Computed values

Within RPBE, the (101) Zr2Ge surface [#140] (slab: large) is found to have an E_ads of CO (RPBE) of -2.488 eV. SrPd6As4 [#187] was studied in RPBE (remark: −1.36 eV and −0.89 eV on other faces), where its E_ads of CO (RPBE) equals -1.08 eV. The (100) surface of Sn5Se4 [P21/c] was studied in RPBE (remark: relaxed again to a volume 15% larger than its try's), where its E_ads of CO (RPBE) equals -0.03 eV. Within RPBE, the (10-10) LaRh2Al3 surface [#191] is found to have an E_ads of CO (RPBE) of -1.12 eV. Within RPBE, the (100) Zn2SnGeAs4 surface [#82] (remark: relaxed again to a volume 9% larger than its try's) is found to have an E_ads of CO (RPBE) of -0.33 eV, an E_ads of H2O (RPBE) of -0.44 eV and an E_ads(CO) − E_ads(H2O) (RPBE) of 0.10 eV. the (001) Ti2AlGe3 surface [#38] was studied in RPBE, where its E_ads of CO (RPBE) equals -1.01 eV, its RPBE-calculated carbon adsorption energy ΔE_C* equals 2.25 eV and its RPBE adsorption energy of C relative to that of CO equals 3.26 eV. Within RPBE, the (111) surface of SC16 GaAs [Pa-3] is found to have an E_ads of CO (RPBE) of -0.02 eV. the (001) SrRhSn4 surface [#140] was studied in RPBE, where its E_ads of CO (RPBE) equals -0.62 eV, its E_ads of COOH (RPBE) equals -1.59 eV and its E_ads(CO) − E_ads(COOH) (RPBE) equals 0.97 eV. Within RPBE, the (111) U4Ir7Ge6 surface [#229] is found to have an E_ads of CO (RPBE) of -1.467 eV. the (11-20) Pd3Au2Bi surface [#164] (slab: large) was studied in RPBE, where its E_ads of CO (RPBE) equals -0.83 eV. the (001) Ti2Zn2Al surface [#139] was studied in RPBE, where its E_ads of CO (RPBE) equals -0.42 eV. Within RPBE, the (0001) HfNbGaC surface [#164] (slab: large) is found to have an E_ads of CO (RPBE) of -2.36 eV. Pd7Au4Hg [P-1] was studied in RPBE, where its E_ads of CO (RPBE) equals -1.24 eV, its E_ads of COOH (RPBE) equals -0.30 eV and its E_ads(CO) − E_ads(COOH) (RPBE) equals -0.93 eV. the (001) Cu2Ag surface [#139] was studied in RPBE (remark: relaxed again to a volume 8% larger than its try's), where its E_ads of CO (RPBE) equals -0.02 eV, its E_ads of COOH (RPBE) equals 0.36 eV and its E_ads(CO) − E_ads(COOH) (RPBE) equals -0.39 eV. The (31-1) surface of Hf2Nb2C3 [C2/m] was studied in RPBE, where its E_ads of CO (RPBE) equals -1.80 eV. Within RPBE, the (201) surface of La2Rh2Cd [P4/mbm] is found to have an E_ads of CO (RPBE) of -1.738 eV. Within RPBE, the (10-10) Ti2InN MAX phase surface is found to have an E_ads of CO (RPBE) of -1.10 eV. the (11-23) CdSnBiAs surface [#160] was studied in RPBE (remark: relaxed again to a volume 10% larger than its try's), where its E_ads of CO (RPBE) equals -0.03 eV, its E_ads of COOH (RPBE) equals -0.35 eV and its E_ads(CO) − E_ads(COOH) (RPBE) equals 0.31 eV. Within RPBE, the (0001) surface of BiPd2Te2 [P63/mmc] is found to have an E_ads of CO (RPBE) of -0.01 eV, an E_ads of COOH (RPBE) of 0.58 eV and an E_ads(CO) − E_ads(COOH) (RPBE) of -0.59 eV. The (010) surface of Ho3Cu2Ga3 [Cmcm] was studied in RPBE, where its E_ads of CO (RPBE) equals -1.17 eV. Within RPBE, SmMgPd [#189] (remark: −1.03 eV on another face) is found to have an E_ads of CO (RPBE) of -1.71 eV. Within RPBE, the (001) CaZr2Ir2 surface [#139] is found to have an E_ads of CO (RPBE) of -1.492 eV. the (0001) Nb2CH2 surface [#164] was studied in RPBE, where its E_ads of CO (RPBE) equals -0.66 eV. The (0001) surface of Sc2NbAlB8 [P6/mmm] was studied in RPBE, where its E_ads of CO (RPBE) equals -1.10 eV.